Computed values

Task: estimate the HSE result for Li2CdI4 (Pnma).
Answer: computed minimum direct energy gap 3.82 eV and computed E_g^SOC 3.46 eV

Task: estimate the optB86b-vdW result for orthorhombic Si₂Se (Pmmn).
Answer: net magnetization 0.0 μ_B/atom